Computed values

1. Fe2IrZn [P4/mmm]: LDA density of electronic states g(E) within roughly 0.2 eV on either side of the Fermi level 0.692 states/eV per atom, Fermi velocity averaged over the Fermi surface 3.783 10⁵ m/s, near-EF spin polarization -26.60 %, maximum local spin moment 2.712 μB
2. Na4H2O2BrCl [No. 6]: PBEsol (remark: without LO-TO splitting) highest Γ-point phonon frequency 3623 cm^-1
3. ordered HgS0.25Te0.75 [No. 156]: WC lowest ω_opt(Γ) (< 0 if imaginary) 16.41 cm^-1
4. PbS [P21/m], at 3 GPa: HSE06 theoretical bandgap energy 1.0 eV; vs experiment: PbS (phase not stated) at ambient pressure: band gap 0.41 eV (bulk crystal)